Ti vacancy on Al/Ti-terminated D022 Al3Ti(112), ideal bulk-truncated surface
functional: PBEsol
remark: not checked against measurements; uses lower magnetic states in which it wasn't relaxed; this ideal face wouldn't be stable in equilibrium
effective formation energy (stoichiometric bulk reference, 300 °C): 0.05 eV